cubic RuAl (100) covered by cubic ZnGa$_2$O$_4$ (100) by r2SCAN+rVV10 (remark: an idealized interface; this method failed its lab check) → clamped-ion inverse interface capacitance -0.9 m²/F, interface contribution to EOT (frozen ions) -0.3 Å
fcc Ni (111) covered by rhombohedral Al$_2$O$_3$ (0001) by r2SCAN+rVV10 (remark: an idealized interface; this method failed its lab check) → clamped-ion inverse interface capacitance -2.5 m²/F, interface contribution to EOT (frozen ions) -0.8 Å
Pm-3m LaAlO3(110) on Fm-3m TiN(100) by r2SCAN+rVV10 (remark: an idealized interface; this method failed its lab check) → clamped-ion inverse interface capacitance 0.2 m²/F, interface contribution to EOT (frozen ions) 0.1 Å
cubic TiC (100) covered by rhombohedral AlF$_3$ (01-12) by r2SCAN+rVV10 (remark: an idealized interface; this method failed its lab check) → clamped-ion inverse interface capacitance 5.0 m²/F, interface contribution to EOT (frozen ions) 1.7 Å